DFT results

With HSE06 on r2SCAN geometries, we obtain for a Ga atom (bonded to 4 O; 2.29 Å from the defect) at interstitial H (charge +1; as a hydroxyl; nearest metals Ga at 2.3 Å, Zn at 2.4 Å, Zn at 2.6 Å, In at 2.8 Å and In at 2.8 Å) in amorphous InGaZnO4 (remark: such values missed their lab check; a learned potential made the glass; includes a lasting rearrangement of the glass) a quadrupole coupling C_Q of ⁷¹Ga of 15.3 MHz. Calculations on one H2 molecule in amorphous HfSiO4 (at one cell's bottleneck, in a ring of 2 Hf, 4 Si and 6 O atoms, centred 1.89 Å from the nearest atom of the undisturbed glass, closest contact H to O 2.26 Å, at the transition state) with r2SCAN+rVV10 (remark: a learned potential made the glass) yield a Bader charge of the molecule of 0.00 e, a bond length in the molecule of 0.737 Å, a largest displacement of an atom of the glass of 0.38 Å and a strain energy of the glass of 0.26 eV.